Relaxed structures from a DFT study of Ni(Me-amd)2 adsorbed on Al/Ni-terminated NiAl(110) precovered with 7.3 CH3 per nm²

They can include metastable forms and reference structures, such as a clean host or a free molecule. Learned potentials proposed many of the starting structures, and made any amorphous part.

A slab (Al56C20H54N4Ni57), relaxed in rev-vdW-DF2 with the first 56 atoms held:
191
Lattice="14.112 0 0 -4.704 11.6418 0 0 0 25" pbc="T T F"
Ni 0 0 6
Ni 7.056 0 6
Al 4.704 0.832 6
Al 11.76 0.832 6
Ni 2.352 1.663 6
Ni 9.408 1.663 6
Al 0 2.495 6
Al 7.056 2.495 6
Ni 4.704 3.326 6
Ni 11.76 3.326 6
Al 2.352 4.158 6
Al 9.408 4.158 6
Ni 0 4.989 6
Ni 7.056 4.989 6
Al -2.352 5.821 6
Al 4.704 5.821 6
Ni 2.352 6.652 6
Ni 9.408 6.652 6
Al 0 7.484 6
Al 7.056 7.484 6
Ni -2.352 8.316 6
Ni 4.704 8.316 6
Al 2.352 9.147 6
Al 9.408 9.147 6
Ni 0 9.979 6
Ni 7.056 9.979 6
Al -2.352 10.81 6
Al 4.704 10.81 6
Ni 3.528 0 8.037
Ni 10.584 0 8.037
Al 1.176 0.832 8.037
Al 8.232 0.832 8.037
Ni 5.88 1.663 8.037
Ni 12.936 1.663 8.037
Al 3.528 2.495 8.037
Al 10.584 2.495 8.037
Ni 1.176 3.326 8.037
Ni 8.232 3.326 8.037
Al -1.176 4.158 8.037
Al 5.88 4.158 8.037
Ni 3.528 4.989 8.037
Ni 10.584 4.989 8.037
Al 1.176 5.821 8.037
Al 8.232 5.821 8.037
Ni -1.176 6.652 8.037
Ni 5.88 6.652 8.037
Al 3.528 7.484 8.037
Al 10.584 7.484 8.037
Ni 1.176 8.316 8.037
Ni 8.232 8.316 8.037
Al -1.176 9.147 8.037
Al 5.88 9.147 8.037
Ni -3.528 9.979 8.037
Ni 3.528 9.979 8.037
Al 1.176 10.81 8.037
Al 8.232 10.81 8.037
Al 4.736 0.846 9.988
Al 11.73 0.808 9.969
Ni 4.738 3.331 10.02
Al 9.39 4.133 9.987
Al 2.378 4.179 9.973
Ni 7.062 4.973 10.016
Al 4.691 5.796 9.993
Al 0.035 7.514 10.045
Al 7.063 7.476 10.036
Al 9.41 9.11 9.986
Al 2.368 9.173 9.985
Ni 0.011 0.027 10.08
Ni 2.33 1.627 10.089
Al -0.004 2.497 10.125
Al 7.069 2.506 10.077
Ni 11.747 3.287 10.117
Ni 0.029 4.969 10.129
Al -2.32 5.791 10.125
Ni 9.467 6.634 10.138
Ni 2.39 6.709 10.133
Ni 4.691 8.299 10.136
Ni 7 9.939 10.052
Ni 0.007 9.995 10.136
Al -2.358 10.78 10.101
Al 4.679 10.79 10.06
Ni 7.069 0.021 10.154
Ni 9.393 1.636 10.153
Ni -2.33 8.286 10.233
Ni 3.584 0.128 11.902
Ni 12.808 1.509 11.921
Ni 1.299 3.474 11.918
Ni 10.449 4.841 11.938
Ni 5.813 6.532 11.861
Ni -3.622 9.851 11.933
Al 8.237 10.721 11.949
Ni 5.915 11.511 11.943
Ni 5.863 1.834 11.999
Al 3.538 2.566 11.953
Ni 8.2 3.375 11.994
Ni 3.614 4.969 11.961
Ni -1.039 6.697 11.963
Ni 8.221 8.315 11.976
Ni 1.364 8.439 11.961
Ni 3.542 9.885 11.966
Al 10.558 2.444 12.145
Al 1.223 5.912 12.103
Al 8.171 5.857 12.051
Al 1.163 10.879 12.134
Al 1.152 0.828 12.278
Al 8.222 0.835 12.333
Al -1.17 4.093 12.28
Al 10.66 7.343 12.306
Al -1.193 9.217 12.324
Al 3.654 7.354 12.444
Al 5.868 9.007 12.459
Al 5.993 4.322 12.9
C 4.889 0.517 13.573
C 11.441 1.072 13.592
C 2.599 3.51 13.624
C 9.142 9.721 13.601
H 10.973 0.053 13.722
C 9.669 3.821 13.677
C 2.176 9.637 13.656
H 3.796 0.623 13.787
H 5.327 1.534 13.764
C 0.148 6.557 13.793
H -0.969 6.683 13.828
Ni 7.071 6.985 13.781
H 12.49 0.971 13.942
H 1.516 3.643 13.862
H 10.006 4.84 13.949
H -3.883 9.748 13.865
H 3.274 9.716 13.864
H 8.593 3.784 13.966
H 3.131 4.373 14.05
H 8.739 8.768 14.008
H 1.867 8.686 14.111
H 2.893 2.629 14.215
H 8.698 10.527 14.205
C 1.089 0.918 14.335
C -1.21 3.9 14.328
C 10.602 7.06 14.322
H 0.532 7.455 14.283
H 1.757 10.412 14.308
C 8.264 0.785 14.39
H 10.931 1.645 14.379
H 10.181 3.17 14.397
C -1.189 9.443 14.361
H 0.541 11.565 14.425
H 0.316 5.699 14.456
H 9.629 6.606 14.547
N 3.884 7.362 14.454
N 5.671 8.868 14.502
H 12.397 2.982 14.644
H 2.312 6.006 14.584
H 0.626 1.855 14.675
H 11.383 6.379 14.692
H -1.859 10.264 14.661
H 0.52 0.096 14.785
H 7.248 0.68 14.799
H 2.092 0.862 14.792
H 8.671 1.717 14.808
H -0.206 3.853 14.776
H -1.737 4.741 14.803
H -0.193 9.67 14.765
H 6.98 10.479 14.758
H 4.159 11.587 14.771
H 4.542 2.803 14.926
N 6.088 4.21 14.907
H 10.674 7.99 14.899
H -1.53 8.53 14.861
C 4.781 8.066 15.135
C 3.03 6.486 15.246
N 7.345 6.115 15.448
C 6.372 9.821 15.372
C 5.364 3.119 15.564
H 5.985 2.229 15.769
C 6.888 4.91 15.753
H 3.604 5.691 15.755
H 5.669 10.458 15.935
H 2.452 7.04 16.007
H 8.393 7.816 16.085
H 7.055 9.338 16.087
H 4.911 3.447 16.516
C 8.129 6.823 16.463
C 4.779 7.962 16.642
H 9.082 6.321 16.701
H 4.803 6.906 16.944
H 7.25 3.202 17.044
C 7.262 4.295 17.088
H 3.852 8.396 17.052
H 5.624 8.467 17.111
H 8.267 4.608 17.39
H 7.562 6.949 17.403
H 6.569 4.606 17.889

A slab (Al56C12H36Ni56), relaxed in rev-vdW-DF2 with the first 56 atoms held:
160
Lattice="14.112 0 0 -4.704 11.6418 0 0 0 25" pbc="T T F"
Ni 0 0 6
Ni 7.056 0 6
Al 4.704 0.832 6
Al 11.76 0.832 6
Ni 2.352 1.663 6
Ni 9.408 1.663 6
Al 0 2.495 6
Al 7.056 2.495 6
Ni 4.704 3.326 6
Ni 11.76 3.326 6
Al 2.352 4.158 6
Al 9.408 4.158 6
Ni 0 4.989 6
Ni 7.056 4.989 6
Al -2.352 5.821 6
Al 4.704 5.821 6
Ni 2.352 6.652 6
Ni 9.408 6.652 6
Al 0 7.484 6
Al 7.056 7.484 6
Ni -2.352 8.316 6
Ni 4.704 8.316 6
Al 2.352 9.147 6
Al 9.408 9.147 6
Ni 0 9.979 6
Ni 7.056 9.979 6
Al -2.352 10.81 6
Al 4.704 10.81 6
Ni 3.528 0 8.037
Ni 10.584 0 8.037
Al 1.176 0.832 8.037
Al 8.232 0.832 8.037
Ni 5.88 1.663 8.037
Ni 12.936 1.663 8.037
Al 3.528 2.495 8.037
Al 10.584 2.495 8.037
Ni 1.176 3.326 8.037
Ni 8.232 3.326 8.037
Al -1.176 4.158 8.037
Al 5.88 4.158 8.037
Ni 3.528 4.989 8.037
Ni 10.584 4.989 8.037
Al 1.176 5.821 8.037
Al 8.232 5.821 8.037
Ni -1.176 6.652 8.037
Ni 5.88 6.652 8.037
Al 3.528 7.484 8.037
Al 10.584 7.484 8.037
Ni 1.176 8.316 8.037
Ni 8.232 8.316 8.037
Al -1.176 9.147 8.037
Al 5.88 9.147 8.037
Ni -3.528 9.979 8.037
Ni 3.528 9.979 8.037
Al 1.176 10.81 8.037
Al 8.232 10.81 8.037
Al 4.733 0.83 9.983
Al 11.773 0.821 10.009
Ni 4.725 3.329 10.043
Ni 11.756 3.299 10.044
Al 9.395 4.145 9.99
Al 2.386 4.161 9.988
Ni 7.069 4.983 9.999
Al 4.71 5.807 10.035
Al 2.367 9.146 9.961
Al 9.405 9.135 9.994
Ni 0.028 0.011 10.12
Ni 7.102 0.027 10.11
Ni 2.357 1.618 10.123
Ni 9.369 1.635 10.059
Al 0.015 2.481 10.089
Al 7.07 2.502 10.088
Ni 0.034 4.961 10.101
Al 11.766 5.8 10.113
Ni 2.351 6.651 10.09
Ni 9.462 6.651 10.142
Al -0.014 7.484 10.082
Al 7.065 7.485 10.059
Ni 4.723 8.312 10.091
Ni -0.026 9.952 10.128
Ni 7.039 9.951 10.074
Al 4.696 10.782 10.072
Al -2.355 10.772 10.166
Ni -2.378 8.273 10.29
Ni 10.609 0.002 11.9
Ni 1.311 3.399 11.9
Ni 5.844 6.64 11.945
Ni 1.289 8.456 11.916
Ni 3.44 9.928 11.94
Ni 3.659 0.159 11.963
Ni 12.844 1.63 11.995
Ni 5.848 1.728 11.99
Al 10.542 2.419 12.023
Al 3.563 2.578 12.035
Ni 8.248 3.404 11.998
Ni 10.452 4.853 11.962
Ni 3.525 5.028 12.006
Ni -1.117 6.577 12.017
Ni 8.262 8.326 11.958
Ni -3.688 9.817 11.982
Al 1.17 10.885 12.022
Al -1.2 4.094 12.109
Al 5.92 4.2 12.129
Al 1.176 5.875 12.143
Al 8.135 5.883 12.066
Al 3.562 7.449 12.105
Al 8.183 10.841 12.071
Al 1.202 0.792 12.294
Al 8.242 0.809 12.337
Al -1.194 9.175 12.341
Al 10.614 7.31 12.438
Al 5.873 9.128 12.379
C 5.088 0.415 13.672
C 9.758 3.602 13.66
C 2.807 3.713 13.697
C 2.628 8.666 13.665
C 9.027 9.672 13.652
C -1.091 3.049 13.9
C 0.173 6.177 13.928
H 5.512 1.392 14.002
H 12.808 1.951 13.969
H 8.706 3.593 14.021
H 1.762 3.662 14.046
H 10.206 4.54 14.041
H 3.205 4.7 14.029
H -0.911 6.467 13.962
H 1.572 8.653 13.998
H 8.622 8.708 14.017
H 3.059 9.62 14.027
H 10.077 9.73 14.011
H 4.049 0.37 14.059
H 10.25 2.784 14.223
H 8.484 10.444 14.234
C 1.264 0.75 14.335
H 3.366 2.966 14.298
H 3.134 7.875 14.262
H 0.945 11.302 14.258
C 8.362 0.715 14.38
H -0.123 3.174 14.398
C -1.105 9.268 14.377
C 5.9 9.302 14.415
H 12.246 3.52 14.525
H 0.216 5.235 14.493
H 0.679 6.958 14.51
C 10.496 6.983 14.461
H 9.409 0.635 14.71
H 9.498 6.594 14.73
H 6.234 10.301 14.74
H -2.783 11.587 14.69
H 0.267 0.567 14.762
H 7.919 1.616 14.832
H 1.633 1.687 14.773
H 11.241 6.247 14.803
H -1.328 8.293 14.825
H 6.587 8.548 14.83
H -0.121 9.58 14.755
H -1.84 9.982 14.776
H 3.129 11.483 14.791
H 4.911 9.13 14.859
H 10.655 7.902 15.043
